Relaxed structures from a DFT study of interstitial O near the interface of Al2SiO5 on GaN(0001)

They can include metastable forms and reference structures, such as a clean host or a free molecule. Learned potentials proposed many of the starting structures, and made any amorphous part.

A periodic cell (Al30Ga75H4N75O77Si15, charge -1, net moment 1 μB), relaxed in r2SCAN:
276
Lattice="11.4785 0 0 -0.4415 11.47 0 0.5053 -0.5656 23.5528" pbc="T T T"
N 0.429 1.647 -0.002
N 2.699 3.957 0.046
N 7.235 8.613 0.03
N 0.995 10.137 0.029
N 8.073 5.545 0.069
N 10.28 7.842 0.051
N 9.371 10.864 0.072
Ga 8.452 0.717 0.514
Ga 5.378 1.501 0.495
Ga 4.553 4.535 0.465
Ga 3.645 7.534 0.532
Ga 2.228 2.131 0.556
Ga 10.688 2.999 0.641
Ga 7.561 3.729 0.568
Ga 1.409 5.294 0.588
Ga 9.874 5.999 0.603
Ga 6.701 6.83 0.614
Ga 0.584 8.331 0.648
Ga 5.845 9.834 0.568
Ga 2.82 10.557 0.604
Ga 8.933 9.075 0.722
Ga -0.342 11.374 0.707
N 2.241 2.108 2.438
N 4.592 4.549 2.377
N 8.467 0.685 2.487
N 5.385 1.455 2.47
N 7.586 3.731 2.523
N 3.614 7.56 2.518
N 5.845 9.88 2.528
N 10.687 2.979 2.581
N 1.441 5.276 2.562
N 9.832 6.032 2.56
N 6.731 6.816 2.567
N 0.566 8.323 2.579
N 8.946 9.094 2.636
N 2.764 10.626 2.557
N -0.356 11.364 2.621
Ga 2.81 3.936 2.856
Ga 4.948 6.279 3.142
Ga 6.701 0.195 3.173
Ga 3.624 0.977 3.233
Ga 0.536 1.695 3.217
Ga 8.906 2.47 3.183
Ga 5.778 3.243 3.207
Ga 11.149 4.759 3.216
Ga 8.042 5.515 3.179
Ga 1.889 7.05 3.232
Ga 10.275 7.811 3.231
Ga 7.154 8.591 3.209
Ga 4.074 9.341 3.185
Ga 1.012 10.116 3.232
Ga 9.348 10.893 3.229
O 3.548 3.239 4.354
N 6.736 0.163 5.134
N 8.974 2.454 5.138
N 8.038 5.524 5.138
N 4.922 6.235 5.104
N 4.08 9.301 5.147
N 3.652 0.834 5.198
N 0.584 1.71 5.166
N 5.939 3.209 5.168
N 11.1 4.782 5.157
N 1.844 7.099 5.175
N 10.263 7.833 5.18
N 7.154 8.574 5.16
N 0.989 10.127 5.182
N 9.379 10.888 5.174
Ga 11.594 -0.068 5.826
Ga 8.495 0.688 5.794
Ga 5.403 1.444 5.782
Ga 2.368 2.211 5.814
Ga 10.734 2.979 5.793
Ga 7.652 3.725 5.793
Ga 4.489 4.437 5.766
Ga 9.78 6.051 5.786
Ga 6.679 6.772 5.763
Ga 3.641 7.521 5.801
Ga 0.54 8.374 5.837
Ga 8.92 9.1 5.799
Ga 5.829 9.852 5.79
Ga 2.768 10.568 5.845
Ga 1.285 5.407 5.901
N 2.58 4.116 6.024
N 8.508 0.682 7.749
N 5.396 1.445 7.742
N 10.722 2.976 7.75
N 7.641 3.726 7.748
N 9.812 6.046 7.733
N 6.703 6.798 7.719
N 5.832 9.859 7.748
N 11.566 -0.097 7.798
N 4.588 4.504 7.782
N 3.647 7.541 7.752
N 0.561 8.377 7.795
N 8.933 9.091 7.755
N 2.758 10.576 7.812
N 2.316 2.118 7.855
N 1.351 5.361 7.869
Ga 6.727 0.186 8.347
Ga 2.754 4.001 8.26
Ga 8.041 5.535 8.322
Ga 3.659 0.888 8.435
Ga 0.54 1.686 8.418
Ga 8.962 2.464 8.384
Ga 5.854 3.229 8.38
Ga 11.112 4.761 8.411
Ga 4.954 6.263 8.42
Ga 1.89 7.099 8.444
Ga 10.275 7.824 8.377
Ga 7.159 8.572 8.362
Ga 4.082 9.302 8.438
Ga 9.357 10.863 8.427
Ga 0.991 10.147 8.487
N 6.724 0.216 10.276
N 8.956 2.483 10.349
N 5.832 3.247 10.334
N 2.742 4.005 10.325
N 8.073 5.551 10.253
N 10.312 7.813 10.321
N 7.152 8.562 10.307
N 3.655 0.897 10.414
N 0.498 1.688 10.389
N 11.149 4.751 10.358
N 4.942 6.263 10.385
N 1.908 7.074 10.372
N 4.082 9.29 10.395
N 9.317 10.852 10.416
N 0.982 10.171 10.513
Ga 5.415 1.454 10.949
Ga 2.299 2.212 10.861
Ga 7.606 3.791 10.859
Ga 1.446 5.291 10.939
Ga 9.825 6.046 10.881
Ga 6.716 6.777 10.905
Ga 5.854 9.877 10.899
Ga 8.447 0.709 10.969
Ga 10.698 2.998 11.004
Ga 4.491 4.492 11.012
Ga 0.584 8.326 10.973
Ga 8.911 9.017 11.017
Ga 11.49 -0.065 11.068
Ga 3.655 7.524 11.148
Ga 2.827 10.584 11.131
H 9.011 8.661 12.501
O 6.016 10.337 12.614
O 2.236 2.103 12.741
O 7.585 3.841 12.711
O 9.793 5.695 12.733
O 6.845 6.423 12.697
O 8.348 1.091 12.842
O 5.457 1.815 12.81
O 0.964 8.182 12.789
O 11.086 0.377 12.926
O 11.095 3.164 12.912
O 4.161 4.168 12.91
O 1.198 5.464 12.863
O 3.587 7.097 12.934
O 3.311 10.404 12.903
Al 7.11 2.272 13.404
Al 0.625 1.787 13.513
Al 11.155 4.846 13.484
Al 8.187 5.44 13.52
Al 3.864 2.253 13.595
Al 2.146 6.68 13.793
Al 9.505 0.203 13.904
O 8.138 10.112 14.033
Si 6.45 10.09 14.106
Si 0.551 8.837 14.21
Al 6.346 7.055 14.298
Si 4.268 4.778 14.438
Si 2.873 10.801 14.384
O 10.492 8.897 14.497
O 1.325 10.23 14.453
O 3.463 0.9 14.637
O 8.123 7.05 14.641
O 5.946 8.665 14.652
O 8.726 4.494 14.906
O 5.55 5.609 14.856
Al 8.83 8.647 14.861
O 7.098 2.414 15.073
O 4.075 3.264 15.133
O 2.942 5.525 15.103
O 1.158 7.56 15.111
O 6.462 -0.263 15.159
O 0.796 1.737 15.189
O 11.192 5.259 15.264
O 9.73 0.776 15.487
O 3.545 10.286 15.852
Si 9.764 4.772 16.028
Al 0.095 6.764 16.446
O 8.638 9.253 16.434
Al 5.602 -0.354 16.65
Al 1.046 0.817 16.563
Si 6.649 2.448 16.562
Al 3.599 2.42 16.742
O 5.279 1.538 16.83
O 10.119 3.38 16.844
O 0.748 10.575 16.88
Al 9.481 1.43 17.019
O 1.784 3.523 16.959
Al 2.787 5.065 16.959
O 9.706 6.125 16.962
O 6.603 3.902 17.207
O 2.671 0.986 17.297
O 1.462 6.187 17.426
O 11.155 8.149 17.432
Al 2.648 10.651 17.398
O 7.742 1.593 17.495
Al 0.25 3.248 17.695
O 3.888 6.624 17.683
O 6.715 6.798 17.712
O 4.005 3.9 17.751
Si 8.136 9.72 17.839
O 6.522 10.143 17.753
O 11.314 1.4 17.876
Si 0.383 9.431 17.988
O 9.34 -0.259 18.249
Al 8.433 6.748 18.227
O 2.02 9.071 18.208
O 4.202 10.83 18.22
Al 2.409 7.337 18.449
Si 5.324 6.916 18.502
Al 5.564 4.089 18.584
O 8.428 8.458 18.828
Al 10.733 0.169 19.238
O 11.324 4.106 19.155
O 4.962 8.321 19.248
Al 5.435 10.079 19.215
O 11.224 10.212 19.213
O 9.177 2.539 19.319
O 8.826 5.308 19.258
Al 7.556 1.719 19.356
O 5.395 5.599 19.528
O 6.219 2.818 19.613
Si 9.752 4.07 19.626
O 7.065 0.086 19.959
O 2.044 6.966 20.049
O 10.668 0.908 20.889
O 5.342 10.028 21.08
O 1.75 -0.382 21.271
O 7.706 1.987 21.286
O 1.421 2.561 21.26
O 10.101 3.775 21.255
O 2.314 4.734 21.28
O 9.378 7.322 21.284
O 6.357 7.519 21.312
O 8.039 9.875 21.328
O 4.619 2.658 21.366
O 0.226 6.004 21.437
O 0.235 8.638 21.443
O 2.928 9.035 21.352
Si 6.264 2.941 21.469
Al 0.446 4.229 21.527
O 6.72 4.487 21.463
Al 5.692 5.889 21.473
Si 2.44 6.359 21.479
O 4.062 6.683 21.462
Al 4.61 8.442 21.533
Si 6.747 10.81 21.476
Al 9.446 2.122 21.583
Al 0.827 0.982 21.71
Al 3.048 3.214 21.75
Al 7.927 8.158 21.686
Si 10.862 7.31 21.845
Si 1.52 9.586 21.808
H 4.113 0.278 22.485
H 8.533 4.982 22.601
H 9.873 10.227 22.606
N 7.176 -0.337 23.248
N 2.316 6.523 23.343
N 6.334 2.675 23.351
N 4.114 0.331 23.505
N 9.459 1.926 23.451
N 11.685 4.16 23.481
N 5.491 5.75 23.461
N 4.629 8.737 23.488

A periodic cell (Al30Ga75H4N75O77Si15, charge -1, net moment 1 μB), relaxed in r2SCAN:
276
Lattice="11.4785 0 0 -0.4415 11.47 0 0.5053 -0.5656 23.5528" pbc="T T T"
N 3.589 0.936 0.021
N 2.676 3.958 0.029
N 7.245 8.604 0.027
N 1.005 10.125 0.029
N 0.476 1.661 0.061
N 8.084 5.546 0.063
N 10.29 7.84 0.057
N 9.392 10.866 0.076
Ga 3.614 7.572 0.418
Ga 8.467 0.716 0.507
Ga 5.391 1.489 0.484
Ga 7.573 3.729 0.544
Ga 4.502 4.469 0.469
Ga 5.85 9.83 0.544
Ga 1.426 5.294 0.628
Ga 9.885 6.001 0.617
Ga 6.706 6.824 0.591
Ga 2.826 10.561 0.582
Ga 2.252 2.208 0.704
Ga 10.7 3.001 0.662
Ga 0.599 8.319 0.673
Ga 8.945 9.073 0.722
Ga -0.316 11.373 0.722
N 3.575 7.661 2.34
N 4.539 4.4 2.381
N 8.478 0.683 2.484
N 5.408 1.427 2.462
N 7.611 3.736 2.506
N 5.857 9.877 2.509
N 2.756 10.634 2.542
N 2.303 2.218 2.624
N 10.699 2.977 2.601
N 1.44 5.294 2.571
N 9.827 6.035 2.57
N 6.704 6.799 2.575
N 0.583 8.31 2.601
N 8.95 9.088 2.636
N -0.336 11.374 2.636
Ga 4.865 6.271 2.838
Ga 5.837 3.221 3.132
Ga 4.076 9.339 3.138
Ga 6.717 0.177 3.168
Ga 3.641 0.935 3.194
Ga 8.918 2.465 3.179
Ga 2.812 4.058 3.246
Ga 11.164 4.77 3.218
Ga 8.045 5.521 3.185
Ga 10.295 7.812 3.241
Ga 7.152 8.586 3.204
Ga 1.011 10.096 3.239
Ga 9.359 10.89 3.225
Ga 0.549 1.703 3.258
Ga 1.981 7.028 3.29
O 3.781 6.001 4.266
N 6.706 0.171 5.133
N 8.908 2.465 5.137
N 5.813 3.245 5.098
N 8.096 5.518 5.14
N 4.066 9.298 5.112
N 3.627 0.901 5.158
N 0.517 1.679 5.203
N 2.702 3.904 5.211
N 11.152 4.745 5.164
N 1.768 7.095 5.246
N 10.241 7.838 5.19
N 7.18 8.621 5.154
N 0.978 10.123 5.192
N 9.362 10.901 5.171
Ga 11.568 -0.092 5.837
Ga 8.468 0.689 5.793
Ga 5.379 1.461 5.769
Ga 2.291 2.161 5.839
Ga 10.68 2.972 5.791
Ga 7.575 3.747 5.766
Ga 4.472 4.521 5.782
Ga 1.44 5.263 5.808
Ga 9.855 6.03 5.787
Ga 3.622 7.501 5.79
Ga 8.93 9.124 5.806
Ga 5.808 9.842 5.788
Ga 2.76 10.581 5.813
N 5.137 6.311 5.887
Ga 6.89 6.849 5.852
Ga 0.514 8.36 5.865
N 8.488 0.682 7.748
N 5.376 1.45 7.724
N 10.686 2.971 7.749
N 7.59 3.732 7.726
N 9.844 6.033 7.736
N 5.815 9.856 7.75
N 11.558 -0.1 7.808
N 2.285 2.174 7.812
N 4.471 4.448 7.788
N 1.43 5.264 7.768
N 6.793 6.823 7.823
N 3.59 7.584 7.794
N 0.538 8.368 7.822
N 8.929 9.107 7.765
N 2.741 10.608 7.788
Ga 6.704 0.186 8.341
Ga 8.079 5.514 8.348
Ga 4.941 6.275 8.308
Ga 3.635 0.91 8.414
Ga 0.508 1.687 8.41
Ga 8.923 2.47 8.374
Ga 5.809 3.233 8.377
Ga 2.735 3.982 8.415
Ga 11.156 4.752 8.372
Ga 1.867 7.057 8.412
Ga 10.257 7.825 8.389
Ga 7.163 8.607 8.41
Ga 4.053 9.316 8.444
Ga 9.345 10.871 8.438
Ga 0.985 10.137 8.486
N 6.704 0.221 10.27
N 8.941 2.483 10.342
N 5.817 3.25 10.329
N 11.16 4.748 10.331
N 8.081 5.533 10.27
N 4.935 6.254 10.334
N 10.294 7.811 10.331
N 7.143 8.581 10.349
N 3.633 0.906 10.392
N 0.491 1.686 10.38
N 2.725 3.993 10.39
N 1.879 7.046 10.353
N 4.066 9.3 10.403
N 9.303 10.855 10.424
N 0.973 10.168 10.513
Ga 5.396 1.458 10.944
Ga 2.28 2.194 10.895
Ga 7.593 3.784 10.865
Ga 9.83 6.036 10.877
Ga 6.703 6.769 10.875
Ga 5.833 9.886 10.918
Ga 8.429 0.709 10.967
Ga 10.688 3 10.987
Ga 4.496 4.509 11.022
Ga 1.428 5.292 10.975
Ga 0.576 8.318 10.962
Ga 8.906 9.019 11.041
Ga 11.479 -0.068 11.066
Ga 3.643 7.507 11.1
Ga 2.812 10.587 11.13
H 9.047 8.67 12.523
O 6.005 10.381 12.621
O 7.568 3.835 12.714
O 9.79 5.683 12.727
O 6.835 6.417 12.675
O 8.341 1.093 12.841
O 5.443 1.813 12.807
O 2.226 2.087 12.762
O 0.963 8.184 12.781
O 11.078 0.375 12.925
O 11.092 3.16 12.902
O 4.16 4.168 12.913
O 1.185 5.459 12.881
O 3.574 7.083 12.895
O 3.306 10.454 12.901
Al 7.097 2.265 13.407
Al 0.608 1.781 13.523
Al 11.14 4.837 13.496
Al 8.178 5.438 13.508
Al 3.86 2.255 13.606
Al 2.147 6.682 13.787
Al 9.495 0.201 13.901
O 8.131 10.109 14.029
Si 6.444 10.097 14.105
Si 0.552 8.838 14.204
Al 6.341 7.06 14.271
Si 4.273 4.782 14.438
O 1.325 10.231 14.447
Si 2.868 10.817 14.389
O 10.495 8.897 14.502
O 8.115 7.054 14.621
O 5.929 8.667 14.626
O 3.456 0.915 14.666
O 5.555 5.616 14.847
O 8.727 4.498 14.896
Al 8.83 8.646 14.855
O 7.091 2.416 15.075
O 4.082 3.272 15.137
O 2.948 5.532 15.099
O 1.16 7.561 15.104
O 6.469 -0.262 15.168
O 0.78 1.732 15.198
O 11.188 5.258 15.27
O 9.719 0.772 15.483
O 3.546 10.29 15.85
Si 9.755 4.771 16.029
Al 0.095 6.764 16.442
O 8.635 9.246 16.43
Al 1.049 0.814 16.571
Si 6.652 2.448 16.567
Al 5.603 -0.349 16.652
Al 3.597 2.416 16.74
O 5.281 1.538 16.836
O 10.112 3.373 16.832
O 1.787 3.518 16.943
O 0.75 10.571 16.875
Al 9.485 1.418 17.021
Al 2.788 5.061 16.954
O 9.695 6.126 16.959
O 6.602 3.903 17.212
O 2.672 0.983 17.308
O 1.466 6.185 17.415
O 11.159 8.146 17.434
Al 2.651 10.649 17.399
O 7.747 1.595 17.499
Al 0.249 3.247 17.676
O 3.893 6.629 17.68
O 6.714 6.801 17.73
O 4.002 3.897 17.751
Si 8.147 9.717 17.839
O 6.531 10.138 17.754
O 11.316 1.4 17.877
Si 0.386 9.43 17.987
O 9.357 -0.263 18.245
Al 8.434 6.745 18.234
O 2.025 9.069 18.201
O 4.209 10.825 18.217
Al 2.409 7.335 18.439
Si 5.321 6.911 18.514
Al 5.559 4.083 18.588
O 8.441 8.456 18.829
O 11.325 4.117 19.124
Al 5.447 10.081 19.207
O 11.238 10.214 19.215
Al 10.745 0.172 19.252
O 9.193 2.537 19.324
O 8.828 5.303 19.26
O 4.959 8.316 19.271
Al 7.569 1.728 19.361
O 5.38 5.591 19.534
O 6.218 2.812 19.614
Si 9.768 4.073 19.622
O 7.104 0.091 19.955
O 2.052 6.963 20.037
O 10.679 0.902 20.91
O 5.359 10.038 21.055
O 1.738 -0.379 21.297
O 7.719 2.001 21.286
O 1.408 2.555 21.277
O 10.123 3.779 21.25
O 2.32 4.719 21.259
O 9.39 7.301 21.288
O 6.364 7.497 21.311
O 2.926 9.052 21.318
O 8.05 9.855 21.325
O 4.619 2.647 21.372
O 0.251 6.003 21.44
O 0.236 8.634 21.441
Si 6.266 2.936 21.471
O 6.717 4.483 21.464
Al 5.68 5.875 21.481
Si 2.418 6.344 21.469
O 4.054 6.682 21.472
Al 4.609 8.451 21.474
Si 6.767 10.804 21.465
Al 9.46 2.126 21.579
Al 0.457 4.224 21.56
Al 3.041 3.198 21.747
Al 7.936 8.139 21.68
Al 0.835 0.985 21.764
Si 1.522 9.582 21.808
Si 10.874 7.304 21.853
H 4.036 0.372 22.554
H 8.557 4.993 22.595
H 9.902 10.224 22.61
N 7.194 -0.339 23.235
N 6.342 2.666 23.346
N 2.296 6.518 23.314
N 9.477 1.926 23.449
N 4.644 8.775 23.419
N 11.694 4.163 23.501
N 5.476 5.714 23.492

A periodic cell (Al30Ga75H4N75O77Si15, charge +2, net moment 2 μB), relaxed in HSE06:
276
Lattice="11.4785 0 0 -0.4415 11.47 0 0.5053 -0.5656 23.5528" pbc="T T T"
N 3.591 0.943 0.036
N 7.243 8.621 0.038
N 0.999 10.152 0.033
N 0.472 1.681 0.066
N 2.699 3.982 0.112
N 8.077 5.567 0.075
N 10.288 7.863 0.06
N 9.381 10.886 0.067
Ga 8.462 0.74 0.48
Ga 5.398 1.508 0.469
Ga 7.58 3.748 0.53
Ga 4.532 4.538 0.538
Ga 3.643 7.556 0.501
Ga 5.856 9.85 0.539
Ga 10.68 3.028 0.612
Ga 1.405 5.334 0.581
Ga 9.876 6.024 0.589
Ga 6.704 6.846 0.604
Ga 0.586 8.354 0.64
Ga 2.823 10.561 0.558
Ga 2.242 2.199 0.673
Ga 8.94 9.096 0.705
Ga -0.333 11.386 0.688
N 8.478 0.703 2.474
N 5.414 1.46 2.46
N 7.601 3.754 2.51
N 4.537 4.524 2.536
N 3.623 7.58 2.516
N 5.853 9.898 2.517
N 2.76 10.624 2.532
N 2.298 2.216 2.646
N 10.681 3.004 2.569
N 1.416 5.332 2.559
N 9.83 6.055 2.56
N 6.734 6.828 2.57
N 0.563 8.356 2.581
N 8.953 9.114 2.628
N -0.346 11.385 2.613
Ga 2.762 4.059 2.986
Ga 3.682 0.911 3.128
Ga 5.844 3.236 3.134
Ga 4.96 6.323 3.133
Ga 6.728 0.197 3.154
Ga 0.485 1.706 3.179
Ga 8.907 2.481 3.155
Ga 11.136 4.783 3.183
Ga 8.05 5.541 3.159
Ga 1.892 7.1 3.199
Ga 10.276 7.832 3.211
Ga 7.163 8.612 3.18
Ga 4.091 9.355 3.151
Ga 1.008 10.134 3.214
Ga 9.35 10.907 3.205
O 2.767 4.088 5.032
N 6.722 0.2 5.128
N 3.653 0.941 5.106
N 0.527 1.714 5.145
N 8.93 2.475 5.124
N 5.819 3.236 5.112
N 11.163 4.758 5.144
N 8.052 5.529 5.127
N 4.952 6.317 5.104
N 7.163 8.612 5.139
N 4.078 9.372 5.127
N 1.883 7.09 5.154
N 10.276 7.835 5.166
N 0.996 10.147 5.174
N 9.371 10.904 5.157
Ga 2.317 2.232 5.434
Ga 6.73 6.824 5.744
Ga 11.571 -0.085 5.817
Ga 8.489 0.697 5.782
Ga 5.397 1.459 5.778
Ga 10.685 2.984 5.782
Ga 7.606 3.744 5.753
Ga 4.605 4.566 5.758
Ga 1.377 5.366 5.784
Ga 9.816 6.047 5.762
Ga 3.656 7.594 5.78
Ga 0.552 8.37 5.81
Ga 8.929 9.108 5.776
Ga 5.838 9.879 5.775
Ga 2.761 10.622 5.809
N 2.434 2.708 7.328
N 8.504 0.689 7.736
N 5.366 1.452 7.734
N 10.696 2.968 7.739
N 7.583 3.731 7.707
N 4.556 4.565 7.691
N 1.418 5.352 7.709
N 9.839 6.023 7.704
N 6.729 6.809 7.695
N 3.654 7.546 7.726
N 8.923 9.074 7.73
N 5.831 9.87 7.734
N 11.519 -0.148 7.786
N 0.554 8.379 7.762
N 2.76 10.543 7.78
N 2.19 1.749 8.105
Ga 6.742 0.19 8.345
Ga 8.056 5.532 8.3
Ga 8.903 2.482 8.38
Ga 5.816 3.243 8.378
Ga 2.828 4.309 8.436
Ga 11.152 4.756 8.369
Ga 4.998 6.324 8.401
Ga 1.879 7.127 8.39
Ga 10.269 7.815 8.353
Ga 7.16 8.58 8.356
Ga 4.099 9.279 8.431
Ga 9.309 10.823 8.432
Ga 0.261 1.58 8.533
Ga 0.98 10.133 8.488
Ga 3.809 0.693 8.56
N 8.073 5.54 10.219
N 6.715 0.223 10.261
N 8.939 2.488 10.334
N 5.804 3.257 10.313
N 2.738 4.004 10.33
N 11.168 4.742 10.305
N 4.942 6.247 10.348
N 1.892 7.046 10.312
N 10.304 7.805 10.284
N 7.139 8.561 10.291
N 0.457 1.674 10.427
N 4.077 9.279 10.379
N 9.304 10.846 10.409
N 3.668 0.87 10.463
N 0.978 10.167 10.495
Ga 2.28 2.183 10.867
Ga 7.592 3.796 10.863
Ga 9.828 6.036 10.85
Ga 6.724 6.772 10.892
Ga 0.57 8.312 10.949
Ga 5.849 9.876 10.906
Ga 8.439 0.706 10.98
Ga 5.436 1.458 10.991
Ga 10.669 3.017 11.033
Ga 1.415 5.302 10.988
Ga 8.903 9.003 11.005
Ga 11.471 -0.1 11.111
Ga 4.508 4.504 11.071
Ga 3.637 7.505 11.114
Ga 2.816 10.536 11.176
H 9.019 8.633 12.484
O 6.035 10.391 12.595
O 2.227 2.11 12.723
O 7.581 3.833 12.704
O 9.793 5.678 12.684
O 6.848 6.398 12.667
O 0.95 8.182 12.742
O 8.364 1.094 12.837
O 5.477 1.834 12.822
O 11.091 0.367 12.931
O 11.091 3.163 12.903
O 4.147 4.15 12.913
O 1.164 5.444 12.867
O 3.551 7.024 12.87
O 3.318 10.322 12.914
Al 7.136 2.271 13.436
Al 0.621 1.787 13.527
Al 11.111 4.836 13.524
Al 8.203 5.436 13.512
Al 3.86 2.23 13.604
Al 2.155 6.626 13.805
Al 9.505 0.184 13.909
O 8.149 10.089 14.007
Si 6.461 10.084 14.085
Si 0.55 8.805 14.18
Al 6.35 7.036 14.271
O 1.325 10.188 14.447
Si 2.87 10.756 14.387
Si 4.278 4.75 14.45
O 10.491 8.845 14.465
O 3.45 0.858 14.584
O 8.119 7.025 14.613
O 5.939 8.648 14.569
O 8.847 4.478 14.845
O 5.565 5.585 14.822
Al 8.834 8.623 14.854
O 7.157 2.42 15.101
O 4.087 3.235 15.13
O 2.958 5.501 15.106
O 1.173 7.534 15.067
O 6.489 -0.286 15.157
O 0.809 1.758 15.193
O 11.225 5.271 15.287
O 9.743 0.772 15.473
O 3.563 10.283 15.848
Si 9.796 4.778 16.048
Al 0.117 6.781 16.436
O 8.614 9.233 16.416
Al 5.628 -0.363 16.647
Al 1.097 0.879 16.587
Si 6.706 2.453 16.591
O 5.338 1.537 16.836
Al 3.672 2.428 16.772
O 10.126 3.413 16.902
O 0.793 10.631 16.89
Al 9.511 1.349 17.029
O 1.776 3.535 17.018
Al 2.782 5.062 16.984
O 9.701 6.144 16.951
O 6.633 3.903 17.234
O 2.729 1.014 17.293
O 1.476 6.211 17.425
O 11.182 8.194 17.371
Al 2.673 10.666 17.391
O 7.802 1.625 17.546
O 4.035 3.917 17.741
O 3.902 6.634 17.7
O 6.714 6.801 17.746
Al 0.243 3.27 17.751
Si 8.155 9.711 17.831
O 6.546 10.147 17.763
O 11.32 1.414 17.895
Si 0.414 9.457 17.962
O 9.389 -0.273 18.223
Al 8.438 6.756 18.224
O 2.041 9.084 18.188
O 4.23 10.829 18.208
Al 2.426 7.356 18.445
Si 5.325 6.921 18.531
Al 5.582 4.109 18.597
O 8.454 8.461 18.825
O 11.335 4.108 19.232
Al 5.453 10.083 19.213
O 11.264 10.21 19.208
Al 10.767 0.158 19.254
O 8.841 5.331 19.265
O 4.969 8.323 19.294
Al 7.542 1.742 19.394
O 9.165 2.562 19.482
O 6.198 2.833 19.648
O 5.387 5.605 19.556
Si 9.757 4.111 19.68
O 7.11 0.091 19.964
O 2.079 6.982 20.046
O 10.693 0.917 20.902
O 5.359 10.043 21.076
O 1.754 -0.352 21.312
O 7.656 1.98 21.349
O 1.426 2.584 21.317
O 10.103 3.845 21.311
O 2.331 4.743 21.319
O 9.398 7.311 21.305
O 6.359 7.508 21.346
O 4.611 2.638 21.435
O 2.934 9.058 21.368
O 8.049 9.866 21.35
Al 9.433 2.16 21.515
Si 6.243 2.95 21.499
Al 0.458 4.249 21.524
O 6.696 4.492 21.507
Al 5.671 5.889 21.488
O 0.31 6.052 21.474
Si 2.414 6.375 21.487
O 4.052 6.692 21.511
Al 4.618 8.448 21.497
O 0.236 8.668 21.455
Si 6.765 10.813 21.469
Al 7.937 8.149 21.682
Al 0.835 1.008 21.752
Al 3.051 3.225 21.799
Si 1.525 9.607 21.806
Si 10.883 7.334 21.852
H 4.036 0.388 22.57
H 8.545 5.009 22.609
H 9.88 10.241 22.603
N 7.185 -0.33 23.247
N 9.467 1.945 23.42
N 6.325 2.704 23.416
N 2.318 6.548 23.366
N 11.69 4.19 23.495
N 5.482 5.737 23.527
N 4.639 8.756 23.482
